Computed values

the gas-phase dissociative electron attachment e⁻ + ZnCl(NMe2) → Zn(NMe2) + Cl⁻ was studied in B2GP-PLYP-D3(BJ)//ωB97X-D3(BJ) (remark: not checked against measurements), where its thermochemical threshold Eth(0 K) equals 1.02 eV.
Within transition-state theory on ωB97M-V, the gas-phase reaction RhF3 + NH3 → RhF2(NH2) + HF (remark: not checked against measurements; the saddle lies below the separated products; unsure, as CCSD(T) disagrees; a ground state's spin is unsure; the reactants first form a complex; the barrier from the reactants' complex may be much higher; at the collision or kT/h limit) is found to have a log10 of the pseudo-first-order rate constant in s⁻¹ at 100 Pa of co-reactant and 400 °C of 6.9.
an isolated system of one neutral barium atom and one neutral thallium atom (lowest electronic state found, head-on collision, by centre-of-mass energy) was studied in scalar-relativistic Hartree-Fock (remark: not checked against measurements), where its minimum internuclear distance at a collision energy of 300 eV equals 1.060 Å, its minimum internuclear distance at a collision energy of 1000 eV equals 0.794 Å and its minimum internuclear distance at a collision energy of 3000 eV equals 0.581 Å.
Within PBEsol, the band of the O-H stretch of OH bonded to Si (2 modes per cell) at the reacting site before the step O-H* + Si(nPr)Cl3 → O-SiCl3* + C3H8 on α-cristobalite SiO2(101) with 4.9 single silanols per nm² (1.6 nm² cell) (remark: not checked against measurements) is found to have an IR intensity per cell from the dynamic dipole normal to the surface of 3.4 km/mol.